DFT results

| Crystal | System | Theory | Remark | Result |
|---|---|---|---|---|
| H-terminated Ge(001)-(2×1) except at the reaction site | reaction SiH2CH3* + H* → SiH2* + CH4(g) (elimination from an adsorbed fragment; the group's CH3 leaves with the other site's H) at neighbouring atoms of two dimers in one row (Ge-SiH2CH3 and Ge-H), 2.56 nm² cell | RPBE//r²SCAN+rVV10 | not checked against measurements; a lower path may exist; a spin crossing wasn't calculated; a state with two lone dangling bonds may have a lower, spin-polarized form; other bonds change too; the path's product lies well above the lowest | reverse barrier height with respect to the products in their adsorbed state 1.55 eV |
| RuAl(110) bearing 9.0 F per nm² on the terrace | etch step *RuF3 + *F → RuF4(g) (the Ru is an adatom, and takes F from the terrace), 1.00 nm² cell | RPBE//r²SCAN+rVV10 | not checked against measurements; includes a rearrangement of the surface; its electronic state is in doubt; other bonds change too; r2SCAN+rVV10's magnetism here may be an artefact; the saddle may be that of another motion | energy barrier of the back reaction from the adsorbed products 0.17 eV |
| near-interface trivalent silicon (two Si back bonds, one O back bond), HfO2 on Si(001) | 0.4 Å into the Si from interface 1, the upper (001) face of Si against HfO2, total charge 0, reaction: Si• + H2S → Si-SH + H | RPBE | one path at one site in one model; the bonds that change differ from those named; the released atom ends up bonded, not free; not checked against measurements | activation energy for the reverse reaction, Ea,r 0.20 eV |
| V_O near the orthorhombic HfO2(100)/amorphous SiO2 interface | 1.8 Å into the orthorhombic HfO2 from interface 1, total charge 0, reaction: the O vacancy + H2 → 2 H on its cations | HSE06 hybrid DFT | one path at one site in one model; an end point may not be fully relaxed; more than one step, with one saddle converged; the path dips below its end; not checked against measurements | activation energy for the reverse reaction, Ea,r 1.61 eV |
| α-cristobalite SiO2(101) with 4.9 single silanols per nm² | etch step (*O)3SnF + HF(g) → (*O)2SnF2···*OH (HF adding across the Sn-O back bond; Sn in place of the reacting Si atom), 1.63 nm² cell | r²SCAN+rVV10 | this method missed its lab check on barriers; the product has a lower form | ΔE‡_rev 0.51 eV |
| a Si dangling bond (backed by two O and one Si) near the interface of SiO2 on Si(111) | 1.4 Å into the amorphous SiO2 from interface 1, total charge 0, reaction: Si• + HCl → Si-Cl + H | HSE06 hybrid DFT | one path at one site in one model; the released atom ends up bonded, not free; an end point may not be fully relaxed; more than one step, with one saddle converged; not checked against measurements | activation energy for the reverse reaction, Ea,r 1.48 eV |
| a Ge dangling bond (backed by two Ge and one Si) near the interface of SiO2 on relaxed Si0.25Ge0.75(001) | 0.5 Å into the Si0.25Ge0.75 from interface 2, total charge 0, reaction: Ge-H + HF → Ge-F + H2 | RPBE | one path at one site in one model; the products have a lower arrangement; not checked against measurements | activation energy for the reverse reaction, Ea,r 0.90 eV; energy difference between final and initial states, E_f − Ei 0.59 eV |
| NH2/NH-terminated β-Si3N4(0001) (6.0 NH2/nm², 6.0 NH/nm²) | etch step (*N)SiF3 + SF4(g) → *N(SF3) + SiF4(g) (SF4 breaking the last Si-N back bond; once the site has reacted with 2 HF; the site also has a dative bond), 1.50 nm² cell | HSE06-D3(BJ)//r²SCAN+rVV10 | r2SCAN+rVV10 missed its lab check on barriers; a higher saddle may lie on the way; other bonds change too; the reference surface relaxed to a lower form; the saddle covers only a later part of the step; the saddle covers only part of the step | reverse barrier from an intermediate 1.30 eV |
| H/Ge(001)-(2×1) | reaction GeH4(g) + H* → GeH3* + H2(g) (exchange with a surface group; the molecule's Ge atom gives one of its own H atoms to the leaving group, and takes the surface's) at a surface Sn atom next to Ge, 2.56 nm² cell | HSE06-D3(BJ)//r²SCAN+rVV10 | not checked against measurements; the path's product lies well above the lowest | reverse barrier height with respect to the products in their adsorbed state 1.38 eV |
| V_O near the interface of HfO2/SiO2 on Si0.75Ge0.25(001) pseudomorphically strained to Si | 0.7 Å into the amorphous SiO2 from interface 1, the upper (001) face of Si0.75Ge0.25 against SiO2, total charge 0, reaction: Si-Si + HF → Si-F + H-Si | HSE06 hybrid DFT | one path at one site in one model; the products have a lower arrangement; not checked against measurements | activation energy for the reverse reaction, Ea,r 2.80 eV; energy difference between final and initial states, E_f − Ei -1.55 eV |
| AlN(10-10), otherwise clean | reaction Al(CH3)2* + H* → AlCH3* + CH4(g) (elimination from an adsorbed fragment; the group's CH3 leaves with the other site's H) at two bonded surface atoms (Al-H and N-Al(CH3)2), 1.23 nm² cell | r²SCAN+rVV10 | not checked against measurements; a higher saddle may lie on the way; the forward barrier counts from a state in which a bond has already changed; the saddle covers only a later part of the step; the saddle covers only part of the step; the surface rearranged as it relaxed | back-reaction barrier from the surface-bound products 0.81 eV |
| Co(0001) clean surface | reaction AlMe2(OiPr) → AlMe(OiPr)* + Me* (dissociative adsorption), 0.84 nm² cell | r²SCAN+rVV10 | this method missed its lab check on barriers; a higher saddle may lie on the way; the saddle covers only a later part of the step; the saddle covers only part of the step | backward reaction barrier 0.22 eV |